First-principles data

* hexagonal La2O3, F–vacancy complex (F(O)–Va(O)), charge -1, spin 1, on the O site with 6 La at a mean 2.73 Å and the O site with 4 La at a mean 2.39 Å, about Cs symmetry, nucleus: La with 7 O at 2.32 to 2.75 Å, 6.62 Å from the atom with the most spin, mean of 2 alike: hybrid DFT (HSE06) (remark: hardly checked against measurements for such a metal; the orbital term is left out, and may be large; the isotropic part lacks core polarization) principal ¹³⁹La hyperfine coupling of smallest magnitude 7.91 MHz, intermediate-magnitude principal value of the HFC tensor A(¹³⁹La) 8.31 MHz, largest-magnitude principal value of the ¹³⁹La hyperfine tensor 8.41 MHz
* monoclinic HfO2 (P2_1/c, #14), La–Ta complex (La(Hf)–Ta(Hf)), charge +1, spin 1/2, about C1 symmetry, nucleus: La with 7 O at 2.29 to 2.42 Å, part of the defect, 2.35 Å from the atom with the most spin: hybrid DFT (HSE06) (remark: the isotropic part lacks core polarization) principal ¹³⁹La hyperfine coupling of smallest magnitude 83.1 MHz, intermediate-magnitude principal value of the HFC tensor A(¹³⁹La) 83.8 MHz, largest-magnitude principal value of the ¹³⁹La hyperfine tensor 201 MHz